TaN (space group P-62m, #189), germanium impurity atoms dissolved, chemical-potential range limited by precipitation of the pure elements or by vacancies forming spontaneously, without other compounds as competing phases | DFT-r2SCAN (remark: not checked against measurements; may not be converged with the cell's size; this route is in doubt) | equilibrium activation energy of diffusion as an interstitial, from its most stable site (Ta-rich): 7.85 eV | equilibrium activation energy of diffusion as an interstitial, from its most stable site (N-rich): 10.55 eV